monoclinic Al6Ga2As5Sb3 [#8], neutral antimony vacancy (site 1 of 3), 48-atom cell, chemical potentials of the pure elements
functional: HSE06
remark: doubtful: it includes the strain energy of another functional's geometry
defect formation energy: 3.48 eV

tetragonal Al4CoRh3 [#123], lead-on-aluminum substitution (8-fold site), substitution level 1/16
functional: HSE06
density of states within about 0.4 eV of the Fermi level: 0.172 states/eV per atom
spin polarisation near the Fermi level: 32.14 %
largest spin moment on one atom: 1.386 μB

tetragonal Al8Ag(110) surface [#139], t_film = 12.1 Å
functional: r2SCAN+SOC
work function: 4.49 eV

TaAsTe [Immm], (001) surface, 6.4 Å film
functional: BLYP
remark: doubtful: it includes the strain energy of another functional's geometry
surface energy: 0.51 J/m²

monoclinic Zn7Ir5Sr [#5], neutral iridium vacancy (next to 4 Ir and 6 Zn), 26-atom supercell
functional: r2SCAN-L
density of states within about 0.4 eV of the Fermi level: 0.536 states/eV per atom

tetragonal Nb2CaSrO6(100) surface [#121], t_film = 5.6 Å
functional: r2SCAN
mean distance to the nearest neighbour: 2.029 Å
distance between the film's outermost nuclei: 4.718 Å
shortest distance between two atoms: 1.866 Å

Zr3C2Sn [P63/mmc], neutral Zr vacancy (6-fold site), 36-atom cell
functional: r2SCAN+SOC
density of states within about 0.4 eV of the Fermi level: 0.289 states/eV per atom

rhombohedral CdMg2TeO6 [#146], neutral magnesium vacancy (site 2 of 2), 40-atom supercell
functional: TM
net spin moment of the cell: 2 μB
largest spin moment on one atom: 0.152 μB

monoclinic CdMg2O3 [#10]
functional: PBEsol
volume: 10.8 Å³ per atom

rhombohedral CoIr3 [#166]
functional: MGGAC
density of states within about 0.2 eV of the Fermi level: 0.883 states/eV per atom
mean Fermi velocity: 5.330 10⁵ m/s
spin polarisation near the Fermi level: -17.04 %
largest spin moment on one atom: 1.926 μB

tetragonal Al4Pd5Mg [#123]
functional: PBEsol
density of states within about 0.2 eV of the Fermi level: 0.354 states/eV per atom

tetragonal Al5Ni [#140], neutral antisite aluminum on the nickel sublattice, 48-atom supercell
functional: r2SCAN
mean outward shift of the defect site's first shell of neighbours: 0.105 Å
largest shift of a host atom: 0.109 Å

Ba2Au [I4/mcm], (100) surface, 11.8 Å film
functional: PBEsol
surface energy: 0.28 J/m²

triclinic Ni4Pt4Fe5 [#2], gallium-on-iron substitution (next to 4 Fe, 3 Ni and 5 Pt), substitution level 1/10
functional: HSE06
density of states within about 0.4 eV of the Fermi level: 0.322 states/eV per atom
spin polarisation near the Fermi level: -26.81 %
net spin moment of the cell: 38.56 μB
largest spin moment on one atom: 3.450 μB

HoVO4 [I41/amd], (110) surface, 5.0 Å film
functional: HSE06
ionization potential: 8.64 eV

tetragonal PtRh3 [#139]
functional: LDA
calculated band gap: 0.00 eV

tetragonal Ir2USi2(100) surface [#129], t_film = 8.1 Å
functional: PBEsol+SOC
remark: not the ground state
work function: 4.48 eV

orthorhombic CuSbSnS4 [#74], neutral hydrogen in an interstitial position, 28-atom cell, chemical potentials of the pure elements
functional: rev-vdW-DF2
remark: doubtful: it includes the strain energy of another functional's geometry
defect formation energy: 0.39 eV

orthorhombic Al2CoY [#63]
functional: HSE06
density of states within about 0.2 eV of the Fermi level: 0.560 states/eV per atom

monoclinic Bi3Y6TeSe2 [#12]
functional: r2SCAN
energy of formation: -1.49 eV per atom

triclinic ZrS2I2 [#2]
functional: evGW0@r2SCAN
calculated widest gap near the Fermi level: 2.592 eV
calculated gap between filled and empty levels: 2.592 eV

monoclinic gallium(II) sulfide [#12], two-dimensional structure, 3-layer slab
functional: rVV10
mean electron mass: 0.27 electron masses

rhombohedral Pt2PdCoSe6 [#148]
functional: PBEsol
transverse speed of sound in a polycrystal: 1.705 km/s
elastic Debye temperature: 211.7 K

hexagonal MgCa5 [#187]
functional: r2SCAN+D3(BJ)-ATM
calculated band gap: 0.00 eV

trigonal TlBaAs(11-20) surface [#156], t_film = 6.9 Å
functional: LDA
electron affinity: 2.94 eV

trigonal InPd3Ti2 [#164], zirconium-on-titanium substitution (next to 3 In, 8 Pd and 3 Ti), substitution level 1/12
functional: r2SCAN
lattice constant a: 4.506 Å
lattice constant c: 11.24 Å
mean distance from the doped site to its 14 nearest neighbours: 3.002 Å
change in volume per atom: 1.050 %

monoclinic aluminium niobate [#13]
functional: LDA
mean electron mass: 1.34 electron masses

orthorhombic SnMg2SiN4 [#17], neutral tin vacancy, 32-atom supercell
functional: HSE06
mean outward shift of the defect site's first shell of neighbours: 0.191 Å
largest shift of a host atom: 0.220 Å

tetragonal Ga4Ti2Tb [#139]
functional: PBEsol
volume: 17.1 Å³ per atom

tetragonal InTi2Hf [#123], zinc-on-indium substitution, substitution level 1/8
functional: SevenNet-0 (machine-learned potential)
substitution energy: 0.30 eV

trigonal Al2CuRu3(11-20) surface [#164], t_film = 6.3 Å
functional: HISS
calculated band gap: 0.00 eV

orthorhombic Zn2NiSc3(100) surface [#65], t_film = 11.6 Å
functional: PBEsol
work function: 3.64 eV